DFT results

## tetragonal FeNi9Cu2 (P4/mmm)
PBEsol+SOC results
net magnetization: 0.61 μB/atom

## monoclinic Bi2InS4I (C2/m)
BLYP results
harmonic mean of the directional hole effective masses: 0.719 m_0

## MgCu2SiS4 (I-42m)
r2SCAN results
frequency of the lowest Γ-point optical mode (negative values denote imaginary frequencies): 81.80 cm⁻¹

## hexagonal Hf4AlC2Te (P-6m2)
PBEsol results
density of states N(E) averaged over approximately E_F ± 0.2 eV: 0.209 states/eV per atom

## rhombohedral Ti2W2C3 (R-3m)
PBEsol results
frequency of the lowest Γ-point optical mode (negative values denote imaginary frequencies): 76.11 cm⁻¹

## tetragonal CuCa2GaTe4 (I-42m)
M06-2X results
calculated VBM–CBM gap: 3.99 eV

## trigonal TiNi2Si6 (P-3m1), -3% isotropic strain within the (0001) plane
PBEsol+DMFT results
largest long-lived d-shell local moment in the paramagnetic state: 0.159 μB
maximum instantaneous local moment of a d shell: 1.652 μB
quasi-particle mass in units of the bare band mass: 1.095

## rhombohedral ordered In0.6Al0.4P0.6As0.4 (R3m)
PET-OMAD-S (machine-learned potential) results
Voigt–Reuss–Hill shear modulus: 31.72 GPa
E_VRH: 82.01 GPa
C11: 113.9 GPa
C12: 44.54 GPa
C13: 37.76 GPa
C33: 125.5 GPa

## monoclinic CdHg2S3 (Cc)
SevenNet-0 (machine-learned potential) results
mean atomic volume: 26.9 Å³ per atom

## Co6BGa2 (P-62m), no spin
AM05 results
density of states N(E) averaged over approximately E_F ± 0.2 eV: 1.832 states/eV per atom

## K2PbCl4 (C2/m), -1.6% biaxial strain in the (001) plane
r2SCAN results
calculated VBM–CBM gap: 4.02 eV

## SrY2Se4 (P2/m)
LDA results
electron band mass: 0.42 m_0

## orthorhombic Ba3BiAs4 (Immm), +2.25% [001] uniaxial strain, lateral dimensions fixed
PBEsol results
energy difference ΔE with respect to the unstrained lattice: 3.191 meV per atom
uniaxial stress (+ tensile, − compressive): 1.427 GPa

## rhombohedral ordered Cd0.6Zn0.4Se0.8Te0.2 (R3m)
r2SCAN results
harmonic mean of the directional hole effective masses: 0.266 m_0
Voigt–Reuss–Hill shear modulus: 18.27 GPa
E_VRH: 49.05 GPa
C11: 78.06 GPa
C12: 37.05 GPa

## tetragonal LaMnGe (P4/nmm), +2% strain applied along the [001] axis
r2SCAN results
remark: doubtful: it relaxed to a cell whose proportions differ from the given one's by over 8%
calculated VBM–CBM gap: 0.00 eV

## monoclinic In2Si2O7 (C2/m), under biaxial strain of -4.5% in the (010) plane, other dimensions fixed
HSE06+BSE results
n at 589 nm including e–h interaction: 1.828

## orthorhombic ScTi2As (Cmcm)
r2SCAN results
polycrystalline longitudinal sound velocity: 6.301 km/s
v_t (polycrystal): 3.683 km/s
Debye temperature (elastic): 463.0 K

## tetragonal ScSb2O4Cl (P4/mmm)
r2SCAN results
C13: 37.89 GPa
C33: 103.3 GPa
C44: 33.75 GPa
VRH Poisson's ratio: 0.261
polycrystalline longitudinal sound velocity: 5.453 km/s
v_t (polycrystal): 3.103 km/s

## cubic SrSnS3 (Pm-3m), pressure: 12 GPa
PBEsol results
mean atomic volume: 21.5 Å³ per atom

## Co9Cu5 (Amm2), +1.2% biaxial strain in the (001) plane
MEAM (force field) results
mean atomic volume: 11.6 Å³ per atom

## cubic CaLi (Pm-3m)
HSE12s+SOC results
C44: 11.20 GPa
VRH Poisson's ratio: 0.274
polycrystalline longitudinal sound velocity: 4.814 km/s
v_t (polycrystal): 2.688 km/s
Debye temperature (elastic): 278.4 K

## monoclinic NaSnCl3 (Cm)
PBEsol results
remark: doubtful
harmonic mean of the directional hole effective masses: 1.164 m_0

## orthorhombic ordered ZrI2.5Cl0.5 (Amm2)
HSE06+D3(BJ) results
remark: doubtful: this method may have relaxed the cell to another structure than the given one
calculated minimum direct energy gap: 0.781 eV
harmonic mean of the directional hole effective masses: 0.260 m_0

## tetragonal Pb4CdS3Se2 (I4mm)
PBEsol results
mean atomic volume: 25.7 Å³ per atom